Simulation summary

| Compound | Symmetry | System | Method | Remark | Bi 4f XPS chemical shift vs. Bi on the Si site (q = +1) [eV] | Initial-state Bi 4f binding-energy shift with respect to the Bi_Si defect with charge +1 [eV] | Final-state contribution to the Bi 4f core-level shift relative to Bi on the Si site in charge state +1 [eV] |
|---|---|---|---|---|---|---|---|
| diamond cubic elemental silicon | #227 | bismuth substitutional neighboring the nitrogen interstitial (Bi(Si)–N(i)), charge 0, atom: Bi with 4 Si at 2.62 to 2.83 Å, part of the defect | r2SCAN ΔSCF | such values missed their lab check, which had only other elements; one k-point can split like atoms by about 0.3 eV; the frozen core may make Bi's shifts too large | -0.88 | -0.83 | -0.05 |